Crystal	Symmetry	Case	Theory	Remark	Result
ordered GaSb₀.₇₅As₀.₂₅	P4̄3m, No. 215	-	r2SCAN+rVV10	-	direction-averaged coefficient of linear thermal expansion (CLTE) at room temperature 6.8 ppm/°C; mean CLTE, 300 K to 1000 K 7.2 ppm/°C; αL (full QHA, 300 K) 7.0 ppm/°C; Grüneisen parameter γ at room temperature 0.82; thermal pressure coefficient γV at room temperature 1.2 MPa/K; ΔVZP/V_static 0.34 % of volume
Ba1 Bi1 F7 Mg1	P2₁/c, No. 14	calculated at 300 K	DFT (r2SCAN)	-	κ_lat 0.89 W/(m·K); isotopically pure κph 0.89 W/(m·K); κ_lat (grain size 100 nm) 0.86 W/(m·K); lattice thermal diffusivity (D_lat) 0.36 mm²/s; CV per unit volume 2.49 MJ/(m³ K); anharmonic linewidth/frequency (heat-capacity-weighted, %) 7.7
Br3 Fe1 K1	Pnma, No. 62	calculated at 300 K	r2SCAN+U+rVV10	-	frequency at which the normalised accumulated lattice thermal conductivity for 100 nm crystallites reaches 50% 41 1/cm; frequency at which the normalised accumulated lattice thermal conductivity for 100 nm crystallites reaches 90% 101 1/cm
Na5 Np1 O6	C2/m, No. 12	positive charge carriers (holes)	HSE06 + SOC	The holes are so heavy that they may hop rather than move in bands, which the calculation assumes	peak relaxation-time-normalized power factor at room temperature 8.0 ×10¹⁰ W/(m K² s); peak relaxation-time-normalized power factor at 600 K 6.8 ×10¹⁰ W/(m K² s); peak relaxation-time-normalized power factor at 900 K 6.0 ×10¹⁰ W/(m K² s)
ordered AlSb₀.₂₅As₀.₇₅	P4̄3m, No. 215	positive charge carriers (holes)	HSE06 + SOC	-	absolute Seebeck coefficient S(T = 900 K) at doping level N = 1e+18 cm⁻³ 644 uV/K; absolute Seebeck coefficient S(T = 900 K) at doping level N = 1e+19 cm⁻³ 448 uV/K; absolute Seebeck coefficient S(T = 900 K) at doping level N = 1e+20 cm⁻³ 260 uV/K; absolute Seebeck coefficient S(T = 900 K) at doping level N = 1e+21 cm⁻³ 118 uV/K
ZnAlAsSe	R3m	at 600 K	DFT (r2SCAN)	-	intragranular κ_lat along the a axis (grain size 100 nm) 5.6 W/(m·K); b-axis κph within one 100 nm crystallite 5.6 W/(m·K); lattice thermal conductivity along the c axis within a single 100 nm grain 3.7 W/(m·K)
NaClO3	P213	-	DFT (r2SCAN)	signs depend on the cell's orientation	linear EO (Pockels) coefficient r41 -0.21 pm/V
monoclinic Cu₂SiS₃	Cc, No. 9	-	DFT (r2SCAN)	-	formation energy per atom -0.53 eV atom⁻¹
OsGa2	Fddd	-	DFT (r2SCAN)	-	position of the strongest infrared absorption band 138 1/cm; highest infrared intensity among the vibrational modes 497 km/mol; total infrared absorption intensity 1528 km/mol; wavenumber of the highest-lying longitudinal polar phonon 284 1/cm
Ba2 O7 Ta2	Cmcm, No. 63	calculated at 600 K	DFT (r2SCAN)	-	frequency at which the normalised accumulated lattice thermal conductivity for 100 nm crystallites reaches 50% 113 1/cm; frequency at which the normalised accumulated lattice thermal conductivity for 100 nm crystallites reaches 90% 383 1/cm
Zn2Fe3CrO8	R-3m	-	r2SCAN+U	without LO-TO splitting	highest phonon wavenumber at q = 0 (without LO–TO splitting) 670 1/cm
Mg1 O10 P2 Ti2	P2₁/c, No. 14	electron carriers	r2SCAN + SOC	The electrons are so heavy that they may hop rather than move in bands, which the calculation assumes	absolute Seebeck coefficient S(T = 300 K) at doping level N = 1e+18 cm⁻³ -693 uV/K; absolute Seebeck coefficient S(T = 300 K) at doping level N = 1e+19 cm⁻³ -495 uV/K; absolute Seebeck coefficient S(T = 300 K) at doping level N = 1e+20 cm⁻³ -299 uV/K; absolute Seebeck coefficient S(T = 300 K) at doping level N = 1e+21 cm⁻³ -119 uV/K
Au2 Ba1 S1 Se3 Si1	P1, No. 1	electron carriers	r2SCAN + SOC	-	absolute Seebeck coefficient S(T = 900 K) at doping level N = 1e+18 cm⁻³ -492 uV/K; absolute Seebeck coefficient S(T = 900 K) at doping level N = 1e+19 cm⁻³ -303 uV/K; absolute Seebeck coefficient S(T = 900 K) at doping level N = 1e+20 cm⁻³ -145 uV/K
Cr1 Ni1 S4 Ti1	Imma, No. 74	-	DFT (r2SCAN)	-	V/N 17.1 Å^3/atom
wurtz-stannite Li₂CdGeO₄	-	positive charge carriers (holes)	r2SCAN + SOC	-	peak relaxation-time-normalized power factor at room temperature 26 ×10¹⁰ W/(m K² s); peak relaxation-time-normalized power factor at 600 K 34 ×10¹⁰ W/(m K² s); peak relaxation-time-normalized power factor at 900 K 33 ×10¹⁰ W/(m K² s)
O8 Ru1 Sr4 Ti1	Cmmm, No. 65	-	DFT (r2SCAN)	-	root-mean-square displacement of Sr along one axis at 0 K 0.040 Å; root-mean-square displacement of Ti along one axis at 0 K 0.038 Å; root-mean-square displacement of Ru along one axis at 0 K 0.029 Å; root-mean-square displacement of O along one axis at 0 K 0.061 Å
Al1 Cr1 La3 S7	P2₁, No. 4	-	DFT (r2SCAN)	-	maximum phonon frequency 491 1/cm; highest zone-centre LO frequency 489 1/cm; mean vibrational frequency 200 1/cm; θD (from mean phonon frequency) 385 K; largest phonon band gap 63 1/cm; zero-point energy correction 37.3 meV atom⁻¹
ordered Sn₀.₅Ge₀.₅O₂	Cmmm, No. 65	-	DFT (r2SCAN)	-	average vibrational frequency of the tin atoms 223 1/cm; average vibrational frequency of the germanium atoms 268 1/cm; average vibrational frequency of the oxygen atoms 495 1/cm
BaSe2S	P-421m	-	HSE06 + SOC	-	thermopower S (undoped, a direction, 900 K) -567 uV/K; thermoelectric power of the undoped crystal parallel to the c axis at 900 K -781 uV/K
La3 O7 Ta1	Cmmm, No. 65	positive charge carriers (holes)	HSE06 + SOC	-	absolute Seebeck coefficient S(T = 900 K) at doping level N = 1e+18 cm⁻³ 830 uV/K; absolute Seebeck coefficient S(T = 900 K) at doping level N = 1e+19 cm⁻³ 631 uV/K; absolute Seebeck coefficient S(T = 900 K) at doping level N = 1e+20 cm⁻³ 433 uV/K; absolute Seebeck coefficient S(T = 900 K) at doping level N = 1e+21 cm⁻³ 238 uV/K
B2 La1 Li1 O6 Rb2	P2₁/c, No. 14	-	DFT (r2SCAN)	-	root-mean-square displacement of Rb along one axis at 298 K 0.135 Å; root-mean-square displacement of Li along one axis at 298 K 0.110 Å; root-mean-square displacement of La along one axis at 298 K 0.082 Å; root-mean-square displacement of B along one axis at 298 K 0.096 Å; root-mean-square displacement of O along one axis at 298 K 0.117 Å
MgPSeS2	C2/m	-	r2SCAN and r2SCAN+rVV10	-	electronic part of the relative permittivity (εel) 5.13; ionic dielectric constant 2.61; refractive index (RI) 2.26; Δn 0.401; below-gap reflectance 0.150; electronic contribution to the polarizability 15.3 Å³ per formula unit
TeO2	C2	at 300 K	DFT (r2SCAN)	-	frequency at which the normalised accumulated lattice thermal conductivity for 100 nm crystallites reaches 50% 59 1/cm; frequency at which the normalised accumulated lattice thermal conductivity for 100 nm crystallites reaches 90% 342 1/cm
Cs3SiF7	P4/mbm	electrons	HSE06 + SOC	-	absolute Seebeck coefficient S(T = 900 K) at doping level N = 1e+18 cm⁻³ -532 uV/K; absolute Seebeck coefficient S(T = 900 K) at doping level N = 1e+19 cm⁻³ -335 uV/K; absolute Seebeck coefficient S(T = 900 K) at doping level N = 1e+20 cm⁻³ -154 uV/K